Computed values

## oxygen vacancy near the SiO2/Si(001) interface, 0.0 Å into the Si from interface 1, total charge 0, reaction: Si-Si + NH3 → Si-NH2 + H-Si
r²SCAN + harmonic transition-state theory results
remark: one path at one site in one model; the bonds that change differ from those named; may include a change elsewhere in the stack; more than one step, with one saddle converged; only H's modes are counted, with one too many at the saddle; no tunnelling; not checked against measurements
forward H/D kinetic isotope effect at 125 °C: 3.2
forward H/D kinetic isotope effect at 400 °C: 1.8
kinetic isotope effect on the reverse rate constant, k_H/k_D, at 125 °C: 1.1
kinetic isotope effect on the reverse rate constant, k_H/k_D, at 400 °C: 1.0

## O3≡Si• dangling bond near the SiO2/Si0.75Ge0.25(110) interface, with the Si0.75Ge0.25 pseudomorphically strained to Si, 4.3 Å into the amorphous SiO2 from interface 2, total charge 0, reaction: Si-H + HF → Si-F + H2
r²SCAN + harmonic transition-state theory results
remark: one path at one site in one model; only H's modes are counted; no tunnelling; not checked against measurements
forward H/D kinetic isotope effect at 125 °C: 3.2
forward H/D kinetic isotope effect at 400 °C: 2.2

## host N atom near the interface of Si3N4 on Si(001), 0.1 Å into the Si from interface 1, total charge +1, reaction: H in a bond of the channel → H on the interface's N
r²SCAN + harmonic transition-state theory results
remark: one path at one site in one model; only H's modes are counted; no tunnelling; not checked against measurements
forward H/D kinetic isotope effect at 125 °C: 2.2
forward H/D kinetic isotope effect at 400 °C: 1.7

## a Si dangling bond (backed by three C) near the interface of nitrided SiO2 on the polar faces of 4H-SiC, 0.7 Å into the 4H-SiC from interface 1, the Si face, (0001), of 4H-SiC against nitrided SiO2, total charge 0, reaction: Si-H + HCl → Si-Cl + H2
r²SCAN + harmonic transition-state theory results
remark: one path at one site in one model; only H's modes are counted; no tunnelling; not checked against measurements
forward H/D kinetic isotope effect at 125 °C: 2.7
forward H/D kinetic isotope effect at 400 °C: 2.0